DFT (PBE) gives C₅NbTa₃Ti in No. 160 ((10-10) in-plane biaxial strain of +2.25%) a V/N of 11.4 A^3/atom. PBE+D4 predicts that Mg₃S₇SeZn₅ in No. 156 ((11-20) in-plane biaxial strain of +2%) has a calculated direct band gap of 1.464 eV.